First-principles data

r2SCAN gives S substituting for Si at the coincidence interface of tetragonal MoSi$_2$(110) with TiN(001) (Γ = 1/1.06 atoms/nm², 6:12 interface supercell, twisted by 1.7°, TiN lattice strained 2.7% and -3.8%) (remark: not checked against measurements; an idealized interface, with no sites tried inside the TiN) an energy to move a solute from a substitutional site in bulk MoSi$_2$ to the MoSi$_2$ fracture surface (negative if bound) of -2.69 eV. r2SCAN predicts that P on the Si site at the coincidence interface between tetragonal MoSi$_2$(110) and Ta-terminated TaN(0001) in the WC structure (Γ = 1/0.71 atoms/nm², 4:9 interface supercell, twisted by 0.1°, TaN lattice strained 2.8% and 2.5%) (remark: not checked against measurements; an idealized interface, with no sites tried inside the TaN; the host has moments that may be an artifact; the conductor would break within itself first) has a ΔE$_{seg}$ (substitutional site in bulk MoSi$_2$ → TaN fracture surface, < 0 if bound) of -1.99 eV. r2SCAN gives P on the Si site at the tetragonal MoSi$_2$(110)/O-terminated α-quartz SiO$_2$(0001) coincidence interface (Γ = 1/1.59 atoms/nm², 9:7 interface supercell, twisted by 19°, SiO$_2$ lattice strained 4.4% and 4%) (remark: not checked against measurements; an idealized interface, with no sites tried inside the SiO2; the partner has distorted; the conductor would break within itself first; the fracture surfaces are metastable; the bare oxygen-rich face may have a lower form) an energy to move a solute from a substitutional site in bulk MoSi$_2$ to the MoSi$_2$ fracture surface (negative if bound) of -1.84 eV.